First-principles data

At the HSE06 level, a (110) slab of Ta3MoN4 (tantalum molybdenum nitride) in P2/m (10.0 Å film) shows an average DOS within approximately ±0.2 eV of the Fermi level of 0.298 states/eV per atom.
According to r²SCAN+rVV10, a (010) slab of Rh-Ni-Zn compound Rh4NiZn in C2/m (15.7 Å film) has an average DOS within approximately ±0.2 eV of the Fermi level of 1.483 states/eV per atom.
According to LDA, the (010) surface of CaAgGe2 in P21/m (4.2 Å film) has an average DOS within approximately ±0.2 eV of the Fermi level of 0.763 states/eV per atom.
According to HSE06, a (10-11) slab of Ta-Rh compound Ta7Rh6 in R-3m (4.4 Å film) has an average DOS within approximately ±0.2 eV of the Fermi level of 0.721 states/eV per atom.
According to HSE06, a (101) slab of W-Ni-Zn compound WNi3Zn2 in P4/mmm (12.9 Å film) has an average DOS within approximately ±0.2 eV of the Fermi level of 0.390 states/eV per atom.
According to WC, a (10-10) slab of Au-Cu compound Au5Cu in P-62m (4.2 Å film) has an average DOS within approximately ±0.2 eV of the Fermi level of 0.257 states/eV per atom.
At the PBEsol level, a (010) slab of Sc-Bi compound Sc5Bi in Cmmm (20.9 Å film) shows an average DOS within approximately ±0.2 eV of the Fermi level of 1.911 states/eV per atom.
At the HSE03+SOC level, a (10-10) surface slab of Nb-Co-Sn compound Nb2Co3Sn (about 9 Å thick (on the ordered crystal's own axes), with Ni for the outermost Co) shows an average DOS within approximately ±0.2 eV of the Fermi level of 0.676 states/eV per atom.
At the HSE06 level, a (100) slab of LaRuGe (lanthanum ruthenium germanide) in P4/nmm (8.6 Å film) shows an average DOS within approximately ±0.2 eV of the Fermi level of 0.301 states/eV per atom.
At the r2SCAN level, the Ir-Pt compound Ir5Pt in Cmmm shows an average DOS within approximately ±0.2 eV of the Fermi level of 0.965 states/eV per atom.
At the LDA level, a (001) slab of CrB4 (chromium boride) in Pnnm (8.5 Å film) shows an average DOS within approximately ±0.2 eV of the Fermi level of 0.306 states/eV per atom, a spin polarization ratio near the Fermi energy of -3.23 % and a highest spin moment of any atom of 1.023 μB.
At the HSE06 level, the (11-20) surface of La2CuSi in R3m (8.4 Å film) shows an average DOS within approximately ±0.2 eV of the Fermi level of 0.559 states/eV per atom.
At the r2SCAN level, a (100) film of Pd7In (about 8 Å thick) shows an average DOS within approximately ±0.2 eV of the Fermi level of 1.188 states/eV per atom.
According to SOGGA, the (110) surface of Heusler MnRu2Ga in Fm-3m (8.4 Å film) (remark: not the ground state) has an average DOS within approximately ±0.2 eV of the Fermi level of 0.836 states/eV per atom, a spin polarization ratio near the Fermi energy of 28.22 % and a highest spin moment of any atom of 3.212 μB.
According to BEEF-vdW, a (110) film of MoNi2Zn (about 7 Å thick, with W for the outermost Mo) has an average DOS within approximately ±0.2 eV of the Fermi level of 0.684 states/eV per atom.
At the LDA level, a (110) slab of Ru-Au-Al compound Ru4AuAl5 in P4/mmm (8.6 Å film) shows an average DOS within approximately ±0.2 eV of the Fermi level of 0.651 states/eV per atom.
According to HSE06, the (010) surface of Au4Ag3 in Immm (10.2 Å film) has an average DOS within approximately ±0.2 eV of the Fermi level of 0.242 states/eV per atom.
At the PBEsol level, a (010) slab of Co-Pd-Au-Sn compound CoPdAu2Sn4 in C2/m (10.3 Å film) shows an average DOS within approximately ±0.2 eV of the Fermi level of 0.639 states/eV per atom.
According to r²SCAN+rVV10, a (10-11) slab of Ni-Sn compound NiSn in P6/mmm (5.2 Å film) has an average DOS within approximately ±0.2 eV of the Fermi level of 0.533 states/eV per atom.
According to PBEsol, the (010) surface of HgSn3SbAs in P21/m (8.2 Å film) has an average DOS within approximately ±0.2 eV of the Fermi level of 0.420 states/eV per atom.
At the LDA level, a (100) slab of ZrCoGe (zirconium cobalt germanide) in P4/nmm (9.5 Å film) shows an average DOS within approximately ±0.2 eV of the Fermi level of 0.719 states/eV per atom.
According to r2SCAN, Hf4AuGeN2 in P-6m2 has an average DOS within approximately ±0.2 eV of the Fermi level of 0.337 states/eV per atom.
At the r2SCAN level, the Mg-Pt compound Mg3Pt7 in C2/m shows an average DOS within approximately ±0.2 eV of the Fermi level of 0.608 states/eV per atom.
According to optB88-vdW, the (010) surface of NbW3Mo2 in Imma (9.5 Å film) has an average DOS within approximately ±0.2 eV of the Fermi level of 0.878 states/eV per atom.
According to r2SCAN, a (10-10) slab of Ti6In2O (titanium indium oxide) in P-3m1 (20.3 Å film) has an average DOS within approximately ±0.2 eV of the Fermi level of 1.037 states/eV per atom.
According to r²SCAN+SOC, the (001) surface of La3GeS2 in Immm (6.3 Å film) has an average DOS within approximately ±0.2 eV of the Fermi level of 0.468 states/eV per atom.
At the optPBE-vdW level, a (10-11) slab of Mg-Ag-In compound MgAg3In3 in R-3 (12.7 Å film) shows an average DOS within approximately ±0.2 eV of the Fermi level of 0.390 states/eV per atom.
At the vdW-DF2 level, a (110) slab of Fe-Pt-Pd compound FePt4Pd in P4/mmm (5.8 Å film) shows an average DOS within approximately ±0.2 eV of the Fermi level of 1.313 states/eV per atom, a spin polarization ratio near the Fermi energy of -10.65 % and a highest spin moment of any atom of 3.221 μB.
According to HISS, a (110)-oriented Cu3AsTe4 surface in Pmn2_1 (10.9 Å film) has an average DOS within approximately ±0.2 eV of the Fermi level of 0.404 states/eV per atom.
According to PBEsol, a (100) film of TaWAu (about 8 Å thick) has an average DOS within approximately ±0.2 eV of the Fermi level of 0.745 states/eV per atom.
According to r2SCAN, a (10-10) slab of Ca-Rh-Al compound Ca2RhAl3 in P6_3/mmc (9.6 Å film) has an average DOS within approximately ±0.2 eV of the Fermi level of 0.538 states/eV per atom.
According to HSE06, a (110) surface slab of Ru-Ir compound RuIr8 (about 12 Å thick ({100} on the underlying cubic axes)) has an average DOS within approximately ±0.2 eV of the Fermi level of 0.759 states/eV per atom.